Simulation summary

Calculations on Ga₂AlN₂P [P3m1, No. 156] with HSE06 hybrid DFT yield a Debye temperature from elastic wave velocities of 567.1 K. Calculations on Na2LaBiS4 [P2/m] with PET-OMat-S (machine-learned potential) yield a Debye temperature from elastic wave velocities of 262.5 K. With DFT (PBEsol), we obtain for Ta10VMo [C2/m] a Debye temperature from elastic wave velocities of 261.4 K. Calculations on Li3CoO4 [Cmmm] with DFT (PBEsol) (remark: not the ground state) yield a Debye temperature from elastic wave velocities of 702.3 K. With MACE-MPA-0 (machine-learned potential), we obtain for Ba₂Ag₂SO₃ [Fmmm, No. 69] a Debye temperature from elastic wave velocities of 273.9 K. Calculations on Na₂CdGeS₄ [I4̄2m, No. 121] with r2SCAN meta-GGA yield a Debye temperature from elastic wave velocities of 233.2 K. Calculations on CuAl₅ intermetallic [C2/m, No. 12] with r2SCAN meta-GGA yield a Debye temperature from elastic wave velocities of 471.1 K. Calculations on beryllium zinc cadmium sulfide (BeZnCd₂S₄) [P4̄2m, No. 111] with SevenNet-0 (machine-learned potential) yield a Debye temperature from elastic wave velocities of 295.9 K.